Simulation summary

| Formula | Space group | Functional | Result |
|---|---|---|---|
| GaTcLi₂H₆ | Cm | r2SCAN | electrons per atom (filled shells, H 1s) 1.2; band centre from the valence band top (filled shells, H 1s) -3.82 eV |
| La₂BaS₄ | Pnma | r2SCAN+rVV10 | electrons per atom (filled shells, Ba 5p) 6.0; band centre from the valence band top (filled shells, Ba 5p) -11.89 eV; electrons per atom (filled shells, La 5d) 1.8; electrons per atom (filled shells, La 4f) 0.2; band centre from the valence band top (filled shells, La 4f) -0.96 eV; electrons per atom (filled shells, S 3p) 4.9 |